monoclinic Cd₂Si₂As₃P [C2, monoclinic]
functional: r2SCAN
calculated density: 4.80 g cm⁻³
energy above the lowest-energy combination of other phases: 3 meV atom⁻¹

tetragonal In₂CuLiSe₄ [I4̄, tetragonal]
functional: an optimally tuned hybrid (PBE-based, with a spin-orbit correction)
calculated band gap indirectness (E_dir − Eg) from the optimally tuned hybrid: 0.00 eV

orthorhombic Zn₃Mg₂ [Cmce, orthorhombic]
functional: r2SCAN
Wulff shape elongation: 1.04
ECS flatness: 1.174
percentage area of the main crystallographic form in the equilibrium habit: 28 %
surface energy weighted by Wulff facet area fractions: 0.90 J/m2
E_form (5 nm NP): 0.022 eV/atom
equilibrium morphology sphericity: 0.96

α-boron (022̄1) [R3̄m, rhombohedral]
functional: r2SCAN
electron work function: 5.13 eV
observed: B (phase not stated): work function = 4.45 eV (relatively uncertain, thermionic emission)

monoclinic In₃AsSe₆ [P2₁/m, monoclinic], no spin
functional: r2SCAN+rVV10
formation energy: -0.54 eV/atom

Sc5AsTe5 [Cm]
functional: r2SCAN
bulk modulus B: 56 GPa

rhombohedral CuGeAsS (0001) [R3m, rhombohedral]
functional: r2SCAN
ΔE_ads of undissociated CH₄ at the r²SCAN level: -0.07 eV

SrAu2O4 [I41/a]
functional: HSE06
calculated smallest direct gap: 3.30 eV